Simulation summary

With DFT-HSE06, we obtain for a complex of an Y dopant on a Zr site and an O vacancy in monoclinic O₂Zr (charge 0, spin 1/2, on the O site with 3 Zr at a mean 2.09 Å, about C1 symmetry, nucleus: O with 4 Zr at 2.09 to 2.27 Å, 4.99 Å from the atom with the most spin) a net p spin on the atom (in its PAW sphere) of 0.005 electrons.
With DFT-HSE06, we obtain for F on O's site next to Y on Al's site in α-Al2O3 (R-3c) (charge 0, spin 1/2, about C1 symmetry, nucleus: O with 4 Al at 1.85 to 1.96 Å, 3.53 Å from the atom with the most spin) (remark: this charge is never the stable one) a net p spin on the atom (in its PAW sphere) of 0.018 electrons.
Calculations on a complex of a Ba dopant on a Hf site and a F dopant on an O site in monoclinic HfO₂ (P2₁/c) (charge 0, spin 1/2, on the O site with 3 Hf at a mean 2.08 Å, about C1 symmetry, nucleus: O with 1 O at 2.04 Å and 4 Hf at 2.13 to 2.76 Å, with the most spin) with DFT-HSE06 (remark: this charge is never the stable one) yield a net p spin on the atom (in its PAW sphere) of 0.454 electrons.
Calculations on a complex of a Be dopant on an Al site and a Be dopant on an Al site in AlN (charge -1, spin 1/2, about Cs symmetry, nucleus: N with 1 Be at 1.77 Å and 2 Al at 1.88 Å, with the most spin) with DFT-HSE06 yield a net p spin on the atom (in its PAW sphere) of 0.492 electrons.
With DFT-HSE06, we obtain for Al on Si's site next to Sn on Si's site in α-quartz SiO2 (P3221) (charge +1, spin 1, about C1 symmetry, nucleus: O with 2 Si at 1.59 to 1.64 Å, 4.72 Å from the atom with the most spin) (remark: HSE06, which gave the structure, may spread the hole too far) a net p spin on the atom (in its PAW sphere) of 0.078 electrons.
Calculations on a complex of a Mg dopant on a Ga site and a P dopant on a N site in GaN (charge 0, spin 1/2, about C3v symmetry, nucleus: N with 3 Ga at 1.91 to 1.93 Å and 1 Mg at 1.99 Å, 3.28 Å from the atom with the most spin, mean of 3 alike) with DFT-HSE06 yield a net p spin on the atom (in its PAW sphere) of 0.044 electrons.
With DFT-HSE06, we obtain for a complex of a Mg dopant on a Hf site and a N dopant on an O site in ordered Hf₀.₅Zr₀.₅O₂ (Pc) (polar orthorhombic phase, Hf and Zr in alternate (001) planes, charge +2, spin 1/2, on the O site with 2 Hf and 1 Zr at a mean 2.11 Å, about C1 symmetry, nucleus: O with 1 N at 1.36 Å, 2 Zr at 2.25 to 2.40 Å and 1 Mg at 2.33 Å, 1.36 Å from the atom with the most spin) a net p spin on the atom (in its PAW sphere) of 0.095 electrons.
With DFT-HSE06, we obtain for a complex of a Fe dopant on a Ga site and an In dopant on a Ga site in β-Ga₂O₃ (C2/m) (charge +1, spin 2, on the Ga site with 6 O at a mean 2.00 Å and the Ga site with 6 O at a mean 2.00 Å, about C1 symmetry, nucleus: O with 1 Fe at 1.82 Å, 1 Ga at 1.89 Å and 1 In at 2.17 Å, 1.82 Å from the atom with the most spin) (remark: the ground state is unsure) a net p spin on the atom (in its PAW sphere) of 0.018 electrons.